Simulation summary

rev-vdW-DF2 gives the reaction Al(CH3CH(CH2)CH3)3Cl* + Ta(CH3)3Cl* → Al(CH3CH(CH2)CH3)2Cl* + Ta(CH3CH(CH2)CH3)(CH3)3Cl* on Al-terminated Al3Ta(110) a d(Al–C) at the transition state for the bond being cleaved of 2.39 angstrom, a TS C···Ta distance (bond formation) of 2.58 angstrom, an abs(ν_imag) at the TS, rigid slab of 346 cm-1, a net Bader charge of the adsorbate at the transition state of -1.96 e and a zero-point energy contribution to the forward activation barrier of 0.08 eV.
rev-vdW-DF2 predicts that AlF* and CH3CH(CH2)CH3* formation from Al(CH3CH(CH2)CH3)F* on the NiAl(110) surface terminated by aluminum and nickel has a d(Al–C) at the transition state for the bond being cleaved of 3.06 angstrom, an abs(ν_imag) at the TS, rigid slab of 27 cm-1, a net Bader charge of the adsorbate at the transition state of 0.05 e and a zero-point energy contribution to the forward activation barrier of -0.05 eV.
rev-vdW-DF2 gives the reaction Al(CH3CH(CH2)CH3)3Cl* → Al(CH3CH(CH2)CH3)2Cl* + CH3CH(CH2)CH3* on Al/Ir-terminated IrAl(110) (remark: the path may not begin at the reactant's pose; DFT didn't follow the whole path) a d(Al–C) at the transition state for the bond being cleaved of 2.17 angstrom, an abs(ν_imag) at the TS, rigid slab of 308 cm-1, a net Bader charge of the adsorbate at the transition state of -0.38 e and a zero-point energy contribution to the forward activation barrier of -0.08 eV.
rev-vdW-DF2 gives Al(C2H5)3(ads) → Al(C2H5)2(ads) + C2H5(ads) on θ-CuAl2(001) (Al-terminated, Cu precoverage 21.9 nm⁻²) (cell cross-section 1.46 nm^2) (remark: the layer has a lower arrangement that the search missed; the surface itself rearranges; counts from the reactant's rearranged layer; the layer is metastable) a d(Al–C) at the transition state for the bond being cleaved of 3.07 angstrom, an abs(ν_imag) at the TS, rigid slab of 93 cm-1, a net Bader charge of the adsorbate at the transition state of 0.34 e and a zero-point energy contribution to the forward activation barrier of -0.03 eV.
rev-vdW-DF2 predicts that the surface reaction Al(CH3)2BrCl_ads → Al(CH3)BrCl_ads + CH3_ads on Al3Ti(110), Al termination has a d(Al–C) at the transition state for the bond being cleaved of 2.21 angstrom, an abs(ν_imag) at the TS, rigid slab of 50 cm-1, a net Bader charge of the adsorbate at the transition state of -1.16 e and a zero-point energy contribution to the forward activation barrier of 0.00 eV.
rev-vdW-DF2 gives the dissociation step *Al(CH3)Cl → *AlCl + *CH3 on the (110) facet of CoAl terminated by both Al and Co a d(Al–C) at the transition state for the bond being cleaved of 2.29 angstrom, an abs(ν_imag) at the TS, rigid slab of 38 cm-1, a net Bader charge of the adsorbate at the transition state of 0.48 e and a zero-point energy contribution to the forward activation barrier of -0.01 eV.
rev-vdW-DF2 predicts that the reaction Al(Me-amd)(CH3)* → Al(Me-amd)* + CH3* on Al-terminated RuAl(100) (Me-amd: N,N'-dimethylacetamidinate) has a d(Al–C) at the transition state for the bond being cleaved of 3.54 angstrom, an abs(ν_imag) at the TS, rigid slab of 183 cm-1, a net Bader charge of the adsorbate at the transition state of -1.20 e and a zero-point energy contribution to the forward activation barrier of -0.03 eV.
rev-vdW-DF2 gives the reaction Al(CH3)2(Cp)* → Al(CH3)(Cp)* + CH3* on Al-terminated γ-TiAl(110) (remark: the saddle has no imaginary mode on a rigid slab) a d(Al–C) at the transition state for the bond being cleaved of 2.35 angstrom, a net Bader charge of the adsorbate at the transition state of -1.02 e and a zero-point energy contribution to the forward activation barrier of -0.01 eV.
rev-vdW-DF2 gives the reaction Al(C2H5)(MeCp)* → Al(C2H5)* + (MeCp)* on Al/Sc-terminated Al3Sc(111) a d(Al–C) at the transition state for the bond being cleaved of 2.30 angstrom, an abs(ν_imag) at the TS, rigid slab of 27 cm-1, a net Bader charge of the adsorbate at the transition state of -0.40 e and a zero-point energy contribution to the forward activation barrier of 0.00 eV.
rev-vdW-DF2 predicts that the reaction Al(CH2CHCH2)(N(CH3)2)2* → Al(N(CH3)2)2* + CH2CHCH2* on Al/Rh-terminated RhAl(110) has a d(Al–C) at the transition state for the bond being cleaved of 2.52 angstrom, an abs(ν_imag) at the TS, rigid slab of 116 cm-1, a net Bader charge of the adsorbate at the transition state of -0.32 e and a zero-point energy contribution to the forward activation barrier of -0.06 eV.